DFT results

- a-InGaZnO4, O atom (neighbours Ga at 1.91 Å (which has 4 O), In at 2.08 Å (4 O), In at 2.16 Å (5 O), Zn at 2.25 Å (6 O); 2.68 Å from the defect) at an O vacancy (charge +1; the missing O was bonded to 2 In and 2 Ga; nearest metals In at 2.0 Å, Ga at 2.1 Å, Ga at 2.3 Å, In at 2.6 Å and Zn at 2.9 Å): LAK on r2SCAN geometries (remark: a learned potential made the glass; it may ionize in a larger cell; this form is never the stable one in HSE06) s-projected atomic spin population (PAW sphere) 0.006 electrons, p spin population ρ_p inside the atom's PAW sphere 0.038 electrons